HSE06 on r²SCAN geometries run on amorphous In-Zn oxide (In:Zn = 1:2), Zn atom (bonded to 4 O; 3.94 Å from the defect) at an O vacancy (charge 0; the missing O was bonded to 1 In and 3 Zn; nearest metals Zn at 1.5 Å, Zn at 1.7 Å, Zn at 1.8 Å, In at 2.8 Å and In at 2.9 Å) (remark: such values missed their lab check; a learned potential made the glass) finished: ⁶⁷Zn quadrupole coupling constant (C_Q) = 23.0 MHz
r²SCAN on r²SCAN+rVV10 geometries run on p(2×2)-O/Ir(111) (0.25 ML, fcc hollow), O atom (in Cl3MoO; bonded to Mo, and to Ir of the surface) of reacted MoOCl4 (split into Cl3MoO (on Ir and O) and Cl (on Ir)), at a coverage of 0.98/nm² (remark: other products may be lower) finished: atoms-in-molecules (AIM) charge on O in the ground state = -0.84 e, Bader atomic charge q(O) in the core-hole final state, hole charge counted = -0.63 e, number of electrons gained by the adsorbate on core-hole formation from Bader analysis, which overestimates the charge transfer = 0.89
HSE06 ΔSCF run on orthorhombic-phase (100) Hf0.5Zr0.5O2 on top of a-SiO2, O atom (bonded to 2 Zr at 2.11 to 2.24 Å and 2 Hf at 2.15 to 2.17 Å; 2.5 Å from the defect's centre; 5.2 Å into the orthorhombic Hf0.5Zr0.5O2 from the interface) at an O vacancy (charge -2; 4.5 Å into the orthorhombic Hf0.5Zr0.5O2 from the interface) in a stack (remark: atoms' shifts narrowly missed their lab check; one small model of the interface; the alloy is an ordered stand-in) finished: O 1s core-level shift relative to the same atom in the defect-free structure = -0.26 eV
r2SCAN run on amorphous InGaO_x (In/Ga = 1/2), Ga atom (bonded to 5 O; 3.33 Å from the defect) (the lower in coupling of 2 such) at interstitial H (charge +1; as a hydroxyl; nearest metals Ga at 2.3 Å, Ga at 2.5 Å, Ga at 2.6 Å, In at 2.8 Å and In at 2.9 Å) (remark: such values missed their lab check; a learned potential made the glass) finished: NQCC C_Q for Ga-71 = -12.8 MHz, EFG asymmetry parameter η = 0.42
TASK on r²SCAN geometries run on Zn2SnO4 (P4122) with 1.56% of the O atoms replaced by H (7.7×10²⁰ cm⁻³), ordered neutral dopants, site coordinated by 3 Zn + 1 Sn, undoped-host r2SCAN lattice, point symmetry 1, no SOC (remark: the same calculation in HSE06 missed its lab check) finished: theoretical E_g(charged) − E_g(neutral) for the undoped host with as many extra electrons in jellium = -0.028 eV, optical bandgap increase of the undoped host with as many excess electrons in a homogeneous neutralizing background = 0.858 eV, m*_e,opt of the undoped host at matched carrier density with jellium compensation = 0.414 m_0, unscreened plasma frequency of the undoped host with the same number of electrons in a jellium background = 1.60 eV
r²SCAN+rVV10 run on initially bare rutile GeO2(110), after replacing 3.7 O per nm² by S, cell area 1.07 nm² (remark: a rebuilt layer, which a real surface needn't reach; sensitive to the slab's thickness) finished: average Bader charge, before surface modification, on surface Ge atoms that receive 1 added S = 2.53 e, average Bader charge on surface Ge atoms with 1 added S, after surface modification = 2.30 e, pre-modification average Ge–O back-bond distance (bonds that remain unbroken) at surface Ge sites that bind 1 added S = 1.849 angstrom, d_bb(Ge–O), mean over intact back bonds, after modification, surface Ge bonded to 1 added S = 1.878 angstrom
HSE06 run on rutile (titania), titanium-site chromium, total spin moment of 2 μB in the 0 charge state and 3 μB in the -1 charge state (remark: depends on the cell's size; such values missed their lab check) finished: energy released on relaxing charge state 0 from the equilibrium geometry of charge state -1 to its own = 0.91 eV, mean number of phonons emitted (Huang–Rhys factor) on relaxing in charge state 0 from the charge -1 geometry = 30, ħΩ (charge 0, 0/-1 configuration coordinate) = 24 meV, energy released on relaxing charge state -1 from the equilibrium geometry of charge state 0 to its own = 1.16 eV, mean number of phonons emitted (Huang–Rhys factor) on relaxing in charge state -1 from the charge 0 geometry = 40, ħΩ (charge -1, 0/-1 configuration coordinate) = 24 meV
rev-vdW-DF2 run on bare TiN(100) surface, ordered monolayer of the phosphonic acid C11H26NO3P (R-PO(OH)2 → RPO3H* + ½ H2, R = 11-aminoundecyl), surface density 4.48 molecules per nm², 2 in each cell (remark: this kind of calculation missed its lab check) finished: film thickness from the topmost atom of the uncoated substrate to the topmost atom of the monolayer, ignoring hydrogen = 15.0 angstrom
LAK ΔSCF on r²SCAN geometries run on Mo(110)/amorphous SiO2/Mo(110) with an excess of 1.8 O atoms nm⁻², Mo atom (bonded to 1 C at 2.20 Å, 1 Si at 2.58 Å and 8 Mo at 2.58 to 3.19 Å; bonded to the added C; in the electrode's outer plane) at C on O's site (1.4 Å outside the electrode's outer plane) in a stack (remark: atoms' shifts narrowly missed their lab check; one small model of the interface; the stack has a lower, rebuilt form) finished: Mo 3d5/2 CEBE (zero at E_F, scale calibrated to one measured line) = 227.82 eV, Mo 3d XPS chemical shift from the mean line of the electrode interior in the defect-free stack = -0.30 eV
rev-vdW-DF2 run on rutile SnO2, clean (110) surface, ordered monolayer of the thiol C12H10S (R-SH → RS* + H*, R = biphenyl-4-yl, H* on a surface anion) (remark: this kind of calculation missed its lab check; sensitive to the slab's thickness) finished: energetically most favorable coverage on a per-molecule basis (out of 2.33, 3.11 and 4.66) = 2.33 molecules/nm²
rev-vdW-DF2//r²SCAN+rVV10 run on H-terminated Ge(110) (one H per top Ge) with 17.7 O per nm² adsorbed, reaction 1/2 O2(g) → O(surface), cell area 1.36 nm² (remark: r2SCAN+rVV10 missed its lab check on metals; a rebuilt layer, which a real surface needn't reach) finished: avg. reaction energy, zero to current coverage = -2.62 eV, ΔE_r averaged over the coverage interval starting at 8.8 nm⁻² and ending at this coverage = -2.53 eV
HSE06 on r²SCAN geometries run on InGaZnO4 quenched into the amorphous state at 270 K ps⁻¹, O atom (bonded to 3 In and 1 Ga; 3.84 Å from the defect) at interstitial H (charge +1; as a hydroxyl; nearest metals Ga at 2.4 Å, Zn at 2.5 Å, Ga at 3.2 Å, Ga at 3.3 Å and In at 3.4 Å) (remark: such values missed their lab check; a learned potential made the glass) finished: ¹⁷O quadrupolar coupling constant C_Q = -2.24 MHz
HISS run on near-interface H interstitial in HfO2/Si(001), 0.5 Å into the Si from interface 2, the lower (001) face of Si against HfO2, bonded to 1 O at charge +1, bonded to 2 Hf at charge -1 (remark: one site in one model; shallow levels aren't counted; its depth differs with its charge) finished: most stable defect charge state with the Fermi energy at the top of the silicon valence band = 1 e, stable charge state at the Si CBM = -1 e
r²SCAN+rVV10 run on dimerized Si(100)-(2×1) slab with one Si–NH2 and one Si–H bond per dimer (all Si–NH2 on the same side of the row), band of the Si-N stretch of NH2 bonded to Si (2 modes per cell) at the reacting site after the step N-H* + SiMe3(NMe2) → N-SiMe3* + HNMe2, simulation cell of 1.2 nm² (remark: the product may have lower forms) finished: position of the band's lowest-lying mode in the harmonic approximation = 785 cm^-1, maximum harmonic wavenumber among the band's modes = 794 cm^-1
r²SCAN-D4//ωB97X-D3(BJ) run on the gas-phase dissociative electron attachment e⁻ + PMe2(NEtMe) → PMe2⁻ + NEtMe (remark: not checked against measurements) finished: 0 K thermochemical limit for the reaction = 2.13 eV
PBE0-D3(BJ)//ωB97X-D3(BJ) run on protolytic elimination of HCl from SiHCl(NH2)2 + NH3 to form SiH(NH2)3 in the gas phase (remark: the same calculation in ωB97M-V missed its lab check on activation energies) finished: TS enthalpy at 298 K relative to separated reactants (singlet pathway, step 2 of 2) = -1.7 kJ mol⁻¹